Calculated properties

Compound, Space group, Case, Method, Remark, Result
copper (Cu), Fm-3m, "ordered alloy with Mo substituting for 1 of 16 Cu atoms, neutral Cu15Mo cell of symmetry Im-3m", r2SCAN, -, average lattice constant a (per host unit cell) 3.610 Å
heavily doped GaAs (F-43m) with 1.56% substitution of Ga by Al ([Al] = 3.4×10²⁰ cm⁻³), -, "periodic array of neutral dopants, at the undoped r2SCAN lattice, no spin-orbit coupling", r2SCAN, not checked against measurements, "v_doped/v_undoped (conduction band velocity, supercell folding corrected, at the filling level for one electron per dopant) 1; conduction-band unfolding weight at the nominal Fermi energy for one electron per impurity 99 %; aluminum admixture in the conduction band at the level reached if each dopant gave one electron 0.3 %; projected weight of the undoped conduction band on the atom to be replaced, at the level one electron per dopant would reach 0.9 %"
"Hf_W+O_Se complex, two substituents on neighbouring sites, in isolated free-standing monolayer 2H-WSe2", -, -, r2SCAN+rVV10+SOC, such values missed their lab check, (0/-) charge transition level above the VBM 0.38 eV; (0/-) charge transition level below the CBM 1.03 eV; ε(0/-1) − E_vac -4.71 eV; (-/2-) charge transition level above the VBM 1.33 eV; (-/2-) charge transition level below the CBM 0.08 eV; ε(-1/-2) − E_vac -3.76 eV
reaction of HF with In(OH)2(H2O)–AsH2 (model compound for InAs) that cleaves the In–As linkage in aqueous solution, -, "6 further explicit waters, etchant at 1 mol/L, a path on which the metal first binds the new group", r2SCAN-D4/SMD//B3LYP-D4, "this method missed its lab check; the metal has fewer neighbors than in many solids, so may react far more easily than its film; the metal may hold too few waters; ωB97M-V's barriers on metals are below measured ones", Gibbs energy of activation at 25 °C taken as the largest increase from the reactants or any preceding minimum on or off the reaction path 84.9 kJ mol⁻¹; log10 of the reaction rate per bond in 1/s from the Eyring equation at 25 °C with 1 M etchant -2.1
2H-WS2 (P63/mmc) with Hf on 4.17% of the W sites (7.7×10²⁰ cm⁻³), -, "bulk layered crystal, periodic array of neutral dopants, at the undoped r2SCAN+rVV10 lattice, no spin-orbit coupling", HSE06 on r2SCAN+rVV10 geometries, not checked against measurements, "separation above the conduction band edge of the valley at 0.25 of the way from K to H, undoped host 0.122 eV; doping-induced change in the separation from the CB minimum of the conduction valley at 0.25 of the way from K to H 0.027 eV"
beryllium telluride (BeTe), F-43m, "in tension along [100], other stresses relaxed", PBEsol, -, "σ_true (tension, ε = 15%) 12.1 GPa; σ_true (tension, ε = 17.5%) 14.0 GPa; σ_true (tension, ε = 20%) 15.7 GPa; σ_true (tension, ε = 22.5%) 17.3 GPa; σ_true (tension, ε = 25%) 18.8 GPa; σ_true (tension, ε = 27.5%) 20.1 GPa"
silicon (Si), Fd-3m, "S_Si at the 90° Shockley partial, Burgers vector 1/6⟨112⟩, line along ⟨110⟩, glide plane (111), core structure: glide set, with the single-period reconstruction, one defect per 15.4 Å of line", HSE06 on r2SCAN geometries, not checked against measurements, "most stable charge state at the dislocation core with the Fermi level at mid-gap 0.00 e; equilibrium charge state q in the bulk for EF = E_VBM + Eg/2 1 e; +1/0 charge-state transition energy at the dislocation core, referenced to the bulk valence band edge 0.41 eV; +2/+1 charge-state transition energy in the bulk crystal, away from the dislocation, referenced to the bulk valence band edge 0.55 eV; +1/0 charge-state transition energy in the bulk crystal, away from the dislocation, referenced to the bulk valence band edge 0.92 eV"
reaction NiCp(NO)(g) + AlH(CH3)2(g) → NiAl(s) + CpH(g) + HCN(g) + CO(g) + 5/2 H2(g), -, -, CCSD(T) with measured sublimation enthalpies and rev-vdW-DF2's formation energy of the solid, -, ΔH(298 K) of reaction -1.27 eV
Rh(111) + 5.4 F/nm² (adsorbed on the bare surface), -, "reaction 1/2 F2(g) → F(surface), 0.75 nm² cell", r2SCAN+rVV10, this method missed its lab check; r2SCAN+rVV10's magnetism here may be an artefact, average reaction energy from zero to this coverage -2.81 eV; average reaction energy from 4.0 per nm² to this coverage -2.60 eV
baddeleyite-type hafnium oxide, -, "(O_i–Ti_Hf) defect complex, charge +1, spin 1/2, about C1 symmetry, nucleus: Ti with 7 O at 1.88 to 2.28 Å, part of the defect, 2.96 Å from the atom with the most spin", r2SCAN on HSE06 geometries, transition-metal guests' couplings missed their lab check; in a test radical the isotropic part was over 25% off the all-electron value, isotropic part of the ⁴⁷Ti hyperfine tensor 0.93 MHz; dipolar hyperfine constant T for ⁴⁷Ti (A∥ = a_iso + 2T) 0.08 MHz
"hexagonal La2O3, clean (0001) surface", -, "ordered monolayer of the sulfonic acid C18H38O3S (R-SO3H → RSO3* + H*, R = octadecyl, H* on a surface anion), 4.99 molecules per nm², 2 per cell", optB88-vdW on rev-vdW-DF2 geometries, this kind of calculation missed its lab check; such changes were mostly too negative; includes a rearrangement of the surface, "ΔWF upon coating (vacuum-level offset, band bending not included) -0.10 eV"
β-Si3N4(0001) with NH2 and NH coverages of 6.0 and 6.0 nm⁻², -, "band of the antisymmetric Mo-F stretch of F bonded to Mo (mixed with the motion of the slab's own bonds; 2 modes per cell) at the reacting site after the step N-H* + MoF6 → N-MoF5* + HF, 1.5 nm² cell", r2SCAN+rVV10, "other bonds also changed, which the equation doesn't show; the product may have lower forms", "average bond length for the stretching mode 1.897 Å; interatomic force constant along the bond axis, from the Cartesian Hessian 17.3 eV/Å²"
a-InGaZnO4 (6.9 OH/nm²), -, "band of the O-H stretch of OH bonded to In and Zr (mixed with the O-H stretch of OH bonded to Ga; one mode per cell) at the reacting site after the step O-ZrCl3* + H2O → O-ZrCl2(OH)* + HCl (earlier: ZrCl4 binds at O-H and loses Cl as HCl), 1.2 nm² cell", r2SCAN+rVV10, "not checked against measurements; one small patch, and a learned potential made the glass; other bonds also changed, which the equation doesn't show; the product may have lower forms", IR intensity per cell with the field normal to the surface 3.2 km/mol
pre-reaction complex of the gas-phase insertion PtCl2(CO)2 + GeH2 → Pt(GeH2Cl)Cl(CO)2, -, singlet, ωB97M-V//ωB97X-D3(BJ), not checked against measurements, relative enthalpy at 298 K (vs. separated reactants) -60.8 kJ mol⁻¹
CH3CH2OH(ads) → CH3CHOH(ads) + H(ads) on the Pt(111) surface, -, -, harmonic transition-state theory on rev-vdW-DF2, this method missed its lab check on barriers, "200 °C forward rate constant, log10(k/s⁻¹) 8.3; 300 °C forward rate constant, log10(k/s⁻¹) 9.2; 400 °C forward rate constant, log10(k/s⁻¹) 9.8; log10 kb (s⁻¹ per site, unit coverages) at 300 °C 5.7; log10 of the reaction probability per gas-surface collision at 300 °C -1.6"
"α-Ga2O3 in space group R-3c with Nb on 1.56% of its Ga sites, N(Nb) = 6.5×10²⁰ cm⁻³", -, "periodic array of neutral dopants, at the undoped r2SCAN lattice, no spin-orbit coupling", TASK on r2SCAN geometries, not checked against measurements, "⟨E⟩ − E_VBM of the lowest minority-spin Nb d conduction-band level 6.74 eV; Ed,min − EV for the lowest minority-spin Nb d level in the conduction band 6.66 eV; E_top(lowest minority-spin Nb d, CB) − E_VBM 6.89 eV; lowest minority-spin CB Nb d level occupation 0.0 %; Nb character of the lowest minority spin Nb d-derived conduction-band level 70 %"
amorphous gallium zinc oxide with an atomic Ga:Zn ratio of 1:2, -, "Zn atom (bonded to 4 O; 3.92 Å from the defect) at an O vacancy holding one H (charge -1; as H on metal; the missing O was bonded to 1 Ga and 3 Zn; nearest metals Zn at 1.8 Å, Zn at 1.9 Å, Ga at 2.3 Å, Zn at 2.4 Å and Zn at 3.3 Å)", HSE06 on r2SCAN geometries, "such values missed their lab check; a learned potential made the glass; metals trap two of the electrons, and in HSE06 such forms are almost never as stable as charge +1; includes a lasting rearrangement of the glass", ⁶⁷Zn NQCC (C_Q) -30.5 MHz
"near-interface Si dangling bond backed by three O, SiO2 on Si0.5Ge0.5(001) strained to Si", -, "3.6 Å into the amorphous SiO2 from interface 2, total charge 0, reaction: Si-H + NH3 → Si-NH2 + H2", r2SCAN, one path at one site in one model; the reactants have a lower arrangement; the products have a lower arrangement; only H's modes are counted; not checked against measurements, "zero-point energy correction to the forward activation energy, with hydrogen -0.178 eV; ΔZPE of the forward barrier for D -0.126 eV; ΔZPE‡_rev (H) 0.008 eV; zero-point contribution to the barrier of the back reaction with deuterium 0.005 eV; zero-point energy correction to the reaction energy, with hydrogen -0.186 eV; ZPE correction to ΔE_rxn with D in place of H -0.131 eV"
clean Al(111), -, "band of the antisymmetric Al-O stretch of O bonded to three Al (mixed with the Al-O stretch of O bonded to Al and Mo; the higher in wavenumber of 2 such; one mode per cell) at the reacting site after the step MoO2Cl2 → MoOCl2* + O*, 1.1 nm² cell", PBEsol, the product may have lower forms, average bond length for the stretching mode 1.839 Å
"In-Ga-Zn oxide (amorphous, 3:2:1 metal atomic ratio)", -, "O atom (bonded to 2 In and 1 Ga; 3.11 Å from the defect) at an O vacancy (charge +2; the missing O was bonded to 1 In and 2 Ga; nearest metals In at 2.2 Å, Ga at 2.4 Å, Ga at 3.2 Å, In at 3.7 Å and Ga at 3.8 Å)", r2SCAN, such values missed their lab check; a learned potential made the glass, C_Q(¹⁷O) 3.50 MHz; η (EFG) 0.88
gas-phase ligand-exchange reaction SiBr4 + SiCl4 → SiBr3Cl + SiBrCl3, -, -, ωB97X-D3(BJ), -, length of the new silicon–chlorine bond in the first reaction product 2.02 Å; Mayer bond order of the new Si-Cl bond in the first product 1.26; Hirshfeld charge q(Si) in the first product 0.28 e; new Si–Br bond length in the second product 2.18 Å; second-product Mayer bond order for the newly created Si–Br bond 1.25; Hirshfeld charge on Si in the second product 0.32 e
alpha-quartz silica, -, "(K_i–Ga_Si) defect complex, charge +1, spin 1/2, about C1 symmetry, nucleus: Si with 4 O at 1.59 to 1.63 Å, 3.89 Å from the atom with the most spin", r2SCAN on HSE06 geometries, "HSE06, which gave the structure, may spread the hole too far", Voronoi spin population of the atom 0.000 electrons
"substitutional nitrogen (N_O) near the interface in an amorphous Al2O3-on-InGaZn4O7 stack, both layers amorphous", -, "0.8 Å into the amorphous Al2O3 from interface 1, at a site bonded to 2 Al + 1 Zn", HSE06, one site in one model, "net spin polarization N↑ − N↓ in charge state +1 0.00 μ_B; shortest bond length of the N atom, to O, charge state +1 1.571 Å; IAO charge on the nitrogen atom (q = +1) -0.73 e"
zinc telluride (ZnTe), F-43m, "(V_Te–V_Te) defect complex, in its lowest form at each charge", DD-r2SCAN, not checked against measurements, "(2+/0) charge transition level above the VBM 1.14 eV; dε(+2/0)/dP, referenced to the VBM -139 meV/GPa; linear pressure coefficient of E_CBM − ε(+2/0) 244 meV/GPa"
h-BN, P63/mmc, "C on B's site next to a vacancy of N, at the measured lattice, charge +1, spin 1/2, about C2v symmetry, nucleus: N with 3 B at 1.42 to 1.45 Å, 4.03 Å from the atom with the most spin, mean of 2 alike", HSE06, -, isotropic ¹⁴N hfcc 10.6 MHz; dipolar hyperfine coupling T of ¹⁴N (A∥ = A_iso + 2T) 1.51 MHz; ¹⁴N nuclear quadrupole coupling constant -0.37 MHz; quadrupole asymmetry parameter 0.23; Voronoi spin population of the atom 0.020 electrons; local s-channel spin population (PAW-sphere projection) 0.004 electrons
gas-phase dissociative electron attachment e⁻ + MgCp(NHtBu) → Mg(NHtBu)⁻ + Cp, -, -, PBE0-D3(BJ)//ωB97X-D3(BJ), not checked against measurements, thermochemical threshold at 0 K 2.42 eV
cubic indium oxide, -, "Hg_In, on the In site with 6 O neighbours at a mean 2.19 Å, net spin 0 μB at charge +1 and 1 μB at charge 0", HSE06 + one-dimensional multiphonon theory, "the host also self-traps holes; such values missed their lab check badly, and real capture can be far faster", "hole capture cross-section σp at 300 K via direct multiphonon emission, defect charge q = 0 before capture 3.3e-15 cm²; hole capture cross-section σp at 150 K via direct multiphonon emission, defect charge q = 0 before capture 5.1e-15 cm²; hole capture cross-section σp at 450 K via direct multiphonon emission, defect charge q = 0 before capture 2.5e-15 cm²; nonradiative hole capture coefficient at 300 K, direct multiphonon emission, for a centre initially in charge state 0 1.7e-08 cm³/s; thermal activation energy of σp near 300 K, hole capture by the defect in charge state 0 -0.02 eV"
InN (space group P63mc) doped with 2.0×10²¹ cm⁻³ Se (6.25% of the N sublattice), -, "periodic array of neutral dopants, at the undoped r2SCAN lattice, no spin-orbit coupling", TASK on r2SCAN geometries, the same calculation in HSE06 missed its lab check, "computed bandgap shift of the undoped host with the same number of added electrons and a uniform compensating background -0.103 eV; optical bandgap increase of the undoped host with as many excess electrons in a homogeneous neutralizing background 2.265 eV; m*_opt (undoped host + jellium, same electron concentration) 0.525 m₀; unscreened plasma energy Ep of the undoped host with an equal conduction-electron density on a uniform positive background 2.29 eV"
"single B atom on suspended monolayer h-BN with a tetravacancy formed by removing one N and its three nearest neighbours, its 6 edge atoms substituted by O", -, at the transition state for passing through, r2SCAN+rVV10, "the top is that of leaving the landing site, not of the opening itself; changing places with one of the sheet's atoms may be far easier", strain energy of the sheet 0.01 eV; magnetic moment from the integrated net spin density 1 μ_B
the reaction SiH3N(CH3)2* → SiH2N(CH3)2* + H* on Si-terminated NbSi2(10-12) precovered with 6.5 Br per nm², -, 1.53 nm² cell, harmonic transition-state theory on rev-vdW-DF2, "this method missed its lab check on clean surfaces' barriers; the surface itself rearranges; the layer rearranges into a higher form than its reference, and a lower one may exist; getting through the layer probably has a higher barrier; may be too fast, as any rise to the separated fragments isn't counted", "200 °C forward rate constant, log10(k/s⁻¹) 4.8; 300 °C forward rate constant, log10(k/s⁻¹) 5.5; 400 °C forward rate constant, log10(k/s⁻¹) 6.0; decadic logarithm of the reactive sticking coefficient at 300 °C in the absence of blocking by the layer -7.2"
gas-phase dissociation MgCp(SiH3) → MgCp + SiH3, -, -, PBE0-D3(BJ)//ωB97X-D3(BJ), not checked against measurements, bond dissociation energy (BDE) at 0 K 2.54 eV
ZnO (space group P63mc) doped with 1.2×10²¹ cm⁻³ Re (2.78% of the Zn sublattice), -, "periodic array of neutral dopants, at the undoped r2SCAN lattice, site symmetry 1", r2SCAN, "not checked against measurements; another form is close in energy, and other methods may prefer it", mean Δa/a0 (free cell) 0.225 %; strain along the c axis if the cell were allowed to relax 0.232 %; lattice strain perpendicular to the c axis upon cell relaxation 0.222 %; linear lattice strain per unit dopant concentration 1.92 Å³; computed Eg(strained) − Eg(unstrained) for the dopant-induced lattice strain alone -0.010 eV